Calculated properties

| formula | space group | method | average volume per atom [Å^3/atom] |
|---|---|---|---|
| scandium lead nitride (Sc3PbN) | #221 | r²SCAN+rVV10 | 18 |
| lanthanum telluride (La2Te5) | #63 | r²SCAN+rVV10 | 32 |
| CaPb7Ti8O24 | Pm-3m | HSE06 | 12 |
| ScFeGa5 intermetallic | #123 | r2SCAN | 16 |